Formula, System, Functional, Configuration-coordinate difference ΔQ between the q = 0 and q = -1 equilibrium geometries [amu^½ Å], Largest atomic displacement between the 0 and -1 charge states [Å]
Si, "substitutional Pt impurity neighboring F in an interstitial position, net magnetization 1 μB (q = 0), 0 μB (q = -1), metastable geometry for q = -1", DD-r2SCAN, 2.02, 0.10